Simulation summary

compound  space group  case  functional  remark  surface energy [J/m2]
BiPbK  P6<sub>3</sub>mc  (10-10) slab, thickness t = 16.1 Å  r²SCAN  -  0.5
CdCrO<sub>6</sub>I  P312  (11-20) slab, thickness t = 5.1 Å  HSE06  not the ground state  0.8
β-rubidium silanide  -  (010) slab, thickness t = 13.4 Å  HSE06  -  0.1
Al<sub>5</sub>Cu<sub>3</sub>NiCo  P4mm  (110) slab, thickness t = 8.2 Å  PBEsol  -  1.5
Mo<sub>4</sub>Ta<sub>5</sub>  I4/mmm  (110) slab, thickness t = 20.4 Å  EAM (force field)  -  2.1
Rh<sub>2</sub>Mg  P6<sub>3</sub>/mmc  (10-10) slab, thickness t = 13.2 Å  HSE12  doubtful: it includes the strain energy of another functional's geometry  1.6
RuLaSi<sub>2</sub>  P2<sub>1</sub>/m  (010) slab, thickness t = 8.2 Å  r²SCAN  -  1.5
In<sub>4</sub>AuPd  P4/mmm  (101) slab, thickness t = 11.1 Å  r2SCAN+D3(BJ)-ATM  -  0.9